{"formula": "clean Cu(100)", "case": "ordered monolayer of the phosphonic acid C18H39O3P (R-PO(OH)2 → RPO3H* + ½ H2, R = octadecyl), areal density 3.94 nm⁻², 1-molecule supercell", "xc": "BEEF-vdW on rev-vdW-DF2 geometries", "remark": "not checked against measurements", "monolayer formation energy per molecule from the uncoated substrate and the vapor (negative values favorable) [eV]": -2.26, "work function of the bare surface [eV]": 4.77}
{"formula": "aqueous-phase scission of the vanadium–oxygen bond in VO(OH)2-OVO(OH)2 (a molecular model for V2O5) by H3PO4", "case": "microsolvated by 3 extra waters, 1 mol/L etchant, metal binds the entering ligand first", "xc": "LC-ωPBE-D3(BJ)/SMD//B3LYP-D4", "remark": "this method missed its lab check; includes the metal's uptake of water; the metal may hold too few waters; forms with a further bridge, which can be much lower, were left out", "free energy of the pre-reaction complex with respect to the isolated reactants at 25 °C [kJ/mol]": 32.6, "activation free energy from the separated reactants to the first transition state (V–O bond formation) at 25 °C [kJ/mol]": 40.0, "ΔG(INT1) at 25 °C relative to separated reactants (scissile bond intact, incoming non-water ligand coordinated to the metal) [kJ/mol]": -0.8, "Gibbs free energy change at 25 °C from the separated reactants to the second intermediate, with the bond intact and a new non-water ligand on the metal center [kJ/mol]": 33.6, "ΔG(TS3, V–O cleavage) vs. separated reactants at 25 °C [kJ/mol]": 44.8, "ΔG of the product complex vs. separated reactants (25 °C) [kJ/mol]": 27.5}
{"formula": "MoCl4 adsorbed on Mo(110) precovered with 5.3 Cl per nm²", "case": "1.12 nm² cell", "xc": "RPBE//rev-vdW-DF2", "remark": "the same calculation in rev-vdW-DF2 missed its lab check on clean surfaces; the layer rearranges into a higher form than its reference, and a lower one may exist; it may split as it lands", "adsorbate binding energy (negative = attractive) [eV]": -1.64}
{"formula": "monoclinic HfO2", "sg": "P21/c, No. 14", "case": "substitutional cadmium on the hafnium site, net spin moment: 1 μB for charge +1, 0 μB for charge 0", "xc": "DD-r2SCAN", "remark": "the same atoms are lower as another defect", "generalized coordinate change ΔQ, charge states +1/0 [amu^½ Å]": 3.23, "maximum atomic displacement between charge states +1 and 0 [angstrom]": 0.17}
{"formula": "amorphous SiO2 with 4.1 OH per nm²", "case": "reaction O-H* + Ru(tmm)(CO)3 → O-Ru(CO)3(tmm·H)* (Ru(tmm)(CO)3 = tricarbonyl(trimethylenemethane)ruthenium) at a full inhibitor layer of CF3COOH (bound by CF3COOH + OH* → C2O2F3* + H2O; 3.4 per nm²), less one molecule per cell,, 1.45 nm² cell, gas at 10 Pa", "xc": "transition-state theory on ωB97M-V//r2SCAN+rVV10", "remark": "not checked against measurements; from a constrained structure, not a true saddle; one patch of a glass that a learned potential made; the product can fall back, so it assumes a further step that takes 1 s; the slab has a lower form; with estimated vibrations", "log10 of the net rate per site in s⁻¹ at 150 °C, for this reaction in the absence of competing ones": -10.8, "log10 of the net rate per site in s⁻¹ at 250 °C, for this reaction in the absence of competing ones": -11.4, "log10 of the net rate per site in s⁻¹ at 350 °C, for this reaction in the absence of competing ones": -11.9}
{"formula": "one H2 molecule on free-standing monolayer 1H-WS2 with two S vacancies, one in each face and as close as they can be", "case": "physisorbed", "xc": "r2SCAN+rVV10", "remark": "the molecule can also react with the sheet", "H-H bond length in the molecule [Å]": 0.745, "maximum atomic displacement in the sheet [angstrom]": 0.00, "M_tot (spin) [μB]": 0.00}
{"formula": "amorphous 10:1:1 indium-gallium-zinc oxide", "case": "In atom (bonded to 5 O; 2.97 Å from the defect) at an O vacancy holding two H (charge 0; as two H on metals; the missing O was bonded to 4 In; nearest metals In at 2.1 Å, In at 2.2 Å, In at 2.3 Å, In at 2.3 Å and In at 3.4 Å)", "xc": "LAK on r2SCAN geometries", "remark": "such values missed their lab check, which had only other elements; a learned potential made the glass", "¹¹⁵In NMR quadrupolar coupling parameter C_Q [MHz]": 174}
{"formula": "Si(111), with one H on each top Si atom", "case": "etch step (*Si)SiF3 + HF(g) → *SiH + SiF4(g) (HF breaking the last Si-Si back bond; once the site has reacted with 2 HF), 1.15 nm² cell", "xc": "transition-state theory on r2SCAN+rVV10", "remark": "this method missed its lab check on barriers", "log10 of the rate per vacant site in s⁻¹ for barrier crossing from the gas phase, 1 Torr and 25 °C": -17.8, "log10 of the rate per vacant site in s⁻¹ for barrier crossing from the gas phase, 1 Torr and 250 °C": -9.1, "log10 of the rate per vacant site in s⁻¹ for barrier crossing from the gas phase, 1 Torr and 600 °C": -4.3, "log10 k_ads→TS (s⁻¹) at 25 °C, adsorbed state as reactant": -12.2, "log10 k_ads→TS (s⁻¹) at 250 °C, adsorbed state as reactant": -2.1}
{"formula": "the gas-phase dissociative ionization e⁻ + MoCl(NCMe) → MoCl⁺ + MeCN + 2 e⁻", "case": "NCMe: acetonitrile", "xc": "PBE0-D3(BJ)//ωB97X-D3(BJ)", "remark": "not checked against measurements; a ground state's spin is unsure", "thermochemical threshold Eth(0 K) [eV]": 9.62}
{"formula": "cubic C", "sg": "Fd-3m, No. 227", "case": "indium on a lattice site, charge state +1, 2 unpaired electrons, free-carrier scattering neglected, defect concentration 1 × 10²⁰ cm⁻³", "xc": "r2SCAN + T-matrix and Boltzmann transport", "remark": "this method missed its lab check on dopants that give free carriers; leaves out scattering by the defect's spin or reorientation; rough, as its spin state depends on the k-points", "⟨τph-def⁻¹⟩ at 4 THz [ns⁻¹]": 21, "⟨τph-def⁻¹⟩ at 6 THz [ns⁻¹]": 650, "⟨τph-def⁻¹⟩ at 8 THz [ns⁻¹]": 100, "⟨τph-def⁻¹⟩ at 12 THz [ns⁻¹]": 210, "⟨τph-def⁻¹⟩ at 16 THz [ns⁻¹]": 190, "⟨τph-def⁻¹⟩ at 24 THz [ns⁻¹]": 150}
{"formula": "gas-phase dissociative electron attachment e⁻ + InF3(NHMe2) → InF3⁻ + HNMe2", "xc": "r2SCAN-D4//ωB97X-D3(BJ)", "remark": "not checked against measurements", "thermochemical threshold Eth(0 K) [eV]": -0.89}
{"formula": "*RhCl(CO)2 → *Rh(CO)2 + *Cl on Rh(111) predosed with chlorine to 3.0 atoms nm⁻²", "case": "lateral cell area: 1.01 nm²", "xc": "rev-vdW-DF2", "breaking Rh-Cl bond distance at the TS [angstrom]": 4.36, "rigid-slab imaginary frequency at the first-order saddle point, given as a positive number [1/cm]": 56, "total net Bader charge of the adsorbed species in the TS geometry [e]": -0.59, "ZPVE correction to the forward barrier height [eV]": -0.01}
{"formula": "wurtzite GaN with Zn on 25% of the cation sites and Hf on 25% of the cation sites", "case": "stress-free, one quasi-random Ga24Zn12Hf12N48 cell", "xc": "HSE06", "remark": "not checked against measurements", "ε11^S (static, ⊥ c)": 10.86, "static dielectric constant along c at fixed strain": 16.08}
{"formula": "monoclinic ZrO2", "case": "interstitial palladium", "xc": "G0W0 from r2SCAN + r2SCAN relaxation energies", "remark": "a lower state may be missing; less sure for a partly filled d or f shell; the host's gap may be too narrow; not converged with the cell's size; not checked against measurements", "transition level (2+/0) above Ev [eV]": 2.98}
{"formula": "one added water molecule (whole or as two hydroxyls) in amorphous InGaZnO4 of low density (5.24 g/cm³)", "case": "at a site beside a void where it rests at charge 0 as two hydroxyls, with O bonded to Zn at 2.04 Å, In at 2.21 Å, Zn at 2.27 Å, and O bonded to Zn at 1.98 Å, In at 2.15 Å, Fermi level at the conduction band minimum, against water vapour", "xc": "HSE06", "remark": "a learned potential made the glass; not checked against measurements, and a related check on crystals missed; without dispersion; one site in one model", "charged-state formation energy (q = 0) [eV]": -1.23}
{"formula": "gas-phase reaction Ga(OMe) → GaH + HCHO", "xc": "r2SCAN-D4//PBE0-D3(BJ)", "remark": "not checked against measurements", "ΔH_298K for the reaction [kJ/mol]": 230.2}